| Crystal | Symmetry | Case | Theory | Remark | Result |
|---|---|---|---|---|---|
| ZrHfO4 | P-4m2 | +1% biaxial strain in the (001) plane | DFT-PBE | - | energy difference ΔE with respect to the unstrained lattice 3.554 meV per atom; average in-plane stress (σxx + σyy)/2 (tensile > 0) 5.303 GPa |
| ordered W0.75Mo0.25O3 | #75 | (001) plane strained biaxially by -1.5%, remaining dimensions unchanged | PET-OMAD-S (machine-learned potential) | - | energy difference ΔE with respect to the unstrained lattice 3.231 meV per atom; average in-plane stress (σxx + σyy)/2 (tensile > 0) -2.705 GPa |
| Ga3AlSbPAs2 | Pm | -1.5% biaxial strain in the (001) plane | DFT-PBEsol | - | energy difference ΔE with respect to the unstrained lattice 5.065 meV per atom; average in-plane stress (σxx + σyy)/2 (tensile > 0) -2.244 GPa |
| ZnSiAsSb | #160 | -0.5% equibiaxial strain in (0001) | SevenNet-l3i5 (machine-learned potential) | - | energy difference ΔE with respect to the unstrained lattice 0.270 meV per atom; average in-plane stress (σxx + σyy)/2 (tensile > 0) -0.351 GPa |
| Mn2FePtNi4 | Pmm2 | -3% biaxial strain in the (010) plane | MACE-MPA-0 (machine-learned potential) | - | energy difference ΔE with respect to the unstrained lattice 21.09 meV per atom; average in-plane stress (σxx + σyy)/2 (tensile > 0) -9.823 GPa |
| ZrSe2 | - | sheet, +6% uniaxial strain in its plane, at right angles to a shortest lattice vector, other dimensions held | PET-MAD-S 1.6+D3(BJ) (machine-learned potential) | - | energy difference ΔE with respect to the unstrained lattice 30.54 meV per atom; uniaxial stress (tension positive) 3.774 N/m |
| β-quartz silica | - | under uniaxial strain of +0.5% in the [1-100] direction | DFT (r2SCAN) | - | energy difference ΔE with respect to the unstrained lattice 0.102 meV per atom; stress along the uniaxial loading direction (positive for tension) 0.660 GPa |
| Ga2AlAs3 | #44 | (001) plane strained biaxially by +2%, remaining dimensions unchanged | DFT-PBEsol | doubtful | energy difference ΔE with respect to the unstrained lattice 8.328 meV per atom |
| Hf2IrAgSn2 | #160 | under uniaxial strain of +1.6% in the [1-100] direction | PET-OMat-S+D3(BJ) (machine-learned potential) | - | energy difference ΔE with respect to the unstrained lattice 2.380 meV per atom; stress along the uniaxial loading direction (positive for tension) 2.234 GPa |
| HfSnSi2O8 | #3 | +1% equibiaxial strain in (010) | PET-OMAD-S (machine-learned potential) | - | energy difference ΔE with respect to the unstrained lattice 1.704 meV per atom; average in-plane stress (σxx + σyy)/2 (tensile > 0) 2.472 GPa |
| ZnCd2Hg3S3Te3 | #8 | (001) plane strained biaxially by +1%, remaining dimensions unchanged | DFT (LDA) | - | energy difference ΔE with respect to the unstrained lattice 2.162 meV per atom; average in-plane stress (σxx + σyy)/2 (tensile > 0) 1.207 GPa |
| zinc silicate | #122 | under uniaxial strain of +2.4% in the [001] direction | DFT-PBE | - | energy difference ΔE with respect to the unstrained lattice 1.700 meV per atom; stress along the uniaxial loading direction (positive for tension) 1.909 GPa |